Calculated properties

[r2SCAN meta-GGA] substitutional platinum on an tungsten site in a-W39Si23N38, site-averaged (remark: not checked against measurements; a learned potential made the glass): site-substitution energy against elemental bulk Pt and W = -0.23 eV